Computed values

amorphous InGaZnO4, O atom (bonded to 3 In at 2.04 to 2.10 Å), defect-free, quenched sample 4; DFT-r2SCAN (remark: such values missed their lab check; a learned potential made the glass); quadrupole coupling C_Q of ¹⁷O: 5.02 MHz; field-gradient asymmetry η: 0.29